DFT results

1. VAl12 (Im-3), neutral Al interstitial, 52-atom cell: r2SCAN density of states N(E) averaged over approximately EF ± 0.4 eV 0.440 states/eV per atom